{"compound": "ZrSiO4", "space_group": "I41/amd, no. 141", "system": "point defect Ni(i), with the pure elements as reservoirs", "method": "rev-vdW-DF2 with HSE06 band edges", "remark": "a lower state may be missing; not checked against measurements", "midgap formation energy [eV]": 3.15, "ground-state defect charge for EF − EV = Eg/2 [e]": 1}
{"compound": "luzonite Ga0.75Al0.25As", "system": "point defect Ag(Al), an ordered alloy", "method": "HSE06", "remark": "less sure for a partly filled d or f shell", "(-/0) CTL above the VBM [eV]": 0.41, "(-/0) CTL below the CBM [eV]": 1.26, "(2-/-) CTL above the VBM [eV]": 0.77, "(2-/-) CTL below the CBM [eV]": 0.90}
{"compound": "amorphous Ga-Zn oxide (Ga:Zn = 1:2)", "system": "O atom (bonded to 2 Ga and 1 Zn; 2.82 Å from the defect) at interstitial H (charge -1; as H on metal; nearest metals Ga at 1.7 Å, Zn at 1.7 Å, Ga at 2.6 Å, Zn at 2.9 Å and Zn at 3.3 Å)", "method": "r²SCAN", "remark": "such values missed their lab check; a learned potential made the glass; usually not the lowest form at this charge; the sign means little, as η is near 1", "C_Q(¹⁷O) [MHz]": 4.86, "asymmetry parameter of the nuclear quadrupole interaction": 0.92}
{"compound": "a single Ti adatom at a close-packed step of Ni(100)", "method": "RPBE", "remark": "the same calculation in r2SCAN+rVV10 missed its lab check on barriers", "upper-terrace diffusion barrier (hopping) [eV]": 0.636, "hopping activation energy along the base of the step [eV]": 0.377, "interlayer hopping barrier Ea, upper step edge → lower terrace [eV]": 1.175, "Ehrlich–Schwoebel barrier for hopping (step-descent saddle energy minus terrace saddle energy) [eV]": 0.718, "activation energy for step descent via the exchange mechanism, starting at the upper edge [eV]": 0.457, "ΔEES for the exchange mechanism, ETS(descent) − ETS(terrace) [eV]": 0.000}
{"compound": "the gas-phase insertion WOF4 + SiHCl → WO(SiHClF)F3", "method": "ωB97X-D3(BJ)", "W–F distance in the product (broken bond) [Å]": 3.51, "MBO of the broken W–F bond in the product": 0.00, "interatomic distance R(W-Si) of the newly created bond in the product [Å]": 2.55, "W–Si Mayer bond order in the product (new bond)": 0.88, "interatomic distance R(Si-F) of the newly created bond in the product [Å]": 1.59, "Si–F Mayer bond order in the product (new bond)": 1.14}
{"compound": "amorphous In-Ga-Zn oxide (In:Ga:Zn = 2:3:1)", "system": "In atom (bonded to 6 O at 2.14 to 2.56 Å), defect-free, quenched sample 5", "method": "HSE06 on r2SCAN geometries", "remark": "such values missed their lab check, which had only other elements; a learned potential made the glass", "¹¹⁵In quadrupole coupling C_Q (eQV_zz/h) [MHz]": 277}
{"compound": "surface-hydroxylated α-Al2O3(0001) with 15.3 OH_br per nm²", "system": "etch step *Al + *OH + HF(g) + H2O(g) → *Al-F + H2O(g) + H2O(g) (HF turning OH into H2O, with H2O as the proton's relay), 1.37 nm² cell", "method": "r2SCAN+rVV10", "net Bader charge on the reacting F atom at the saddle point [e]": -0.86}
{"compound": "O-substituted TiN(100) (2.8 O per nm² on N sites), initially bare", "system": "recoil ejection of TiO2 from the surface, kick along the outward normal to the group TiO2 as a whole with ligands that it shared with its neighbours, which has 3 Ti-N and 8 O-Ti bonds to the surface and whose Ti lies 0.22 Å below the highest atom, 0.71 nm² cell at 0 K, one trajectory after a recoil of 16.18 eV", "method": "r2SCAN molecular dynamics", "attractive force drawing TiO2 back to the surface after 8.63 fs [eV/Å]": 4.07, "attractive force drawing TiO2 back to the surface after 17.86 fs [eV/Å]": 5.48, "attractive force drawing TiO2 back to the surface after 27.6 fs [eV/Å]": 6.26, "attractive force drawing TiO2 back to the surface after 40.03 fs [eV/Å]": 4.37, "attractive force drawing TiO2 back to the surface after 53.67 fs [eV/Å]": 2.19, "attractive force drawing TiO2 back to the surface after 69.93 fs [eV/Å]": 3.68}
{"compound": "WZ AlN(0001) between (0001)-oriented ruthenium plates with no voltage across them", "system": "8 cation planes thick, hcp Ru strained to fit the film, abrupt single-domain model, with 1/3 H added for each outermost cation at its top interface", "method": "PBEsol on r2SCAN+rVV10 geometries", "remark": "not checked against measurements", "energy of the up-polarized state relative to the down-polarized state [J/m²]": -0.40}
{"compound": "a-InGaZnO (In:Ga:Zn = 2:1:3)", "system": "Ga atom (bonded to 5 O; 3.39 Å from the defect) at an O vacancy (charge +2; the missing O was bonded to 3 In and 1 Zn; nearest metals In at 2.3 Å, In at 2.3 Å, In at 2.4 Å, Zn at 2.8 Å and Zn at 3.3 Å)", "method": "HSE06 on r2SCAN geometries", "remark": "such values missed their lab check; a learned potential made the glass", "⁷¹Ga quadrupolar coupling constant C_Q [MHz]": 9.4}
{"compound": "vapor-phase ligand metathesis of GaF3 with SiH2I2 giving GaF2I and SiH2FI", "method": "transition-state theory with Eckart tunneling on PBE0-D3(BJ)//ωB97X-D3(BJ)", "remark": "not checked against measurements; overstated, as the saddle lies below the reactants", "log10 k_HPL at 100 °C (k in cm³/molecule/s)": -9.7, "log10 k_HPL at 200 °C (k in cm³/molecule/s)": -10.2, "log10 k_HPL at 300 °C (k in cm³/molecule/s)": -10.9, "log10 k_HPL at 400 °C (k in cm³/molecule/s)": -11.4}
{"compound": "(0001) face of 4H-SiC with each surface silicon capped by a single OH group", "system": "band of the rock of CH3 bonded to N (the higher in wavenumber of 2 such; 3 modes per cell) at the reacting site after the step O-H* + Hf(NMe2)4 → O-Hf(NMe2)3* + HNMe2, 1.0 nm² cell", "method": "rev-vdW-DF2", "remark": "not checked against measurements; an idealized termination; the product may have lower forms", "absolute IR intensity A per cell (E-field perpendicular to the surface) [km/mol]": 48}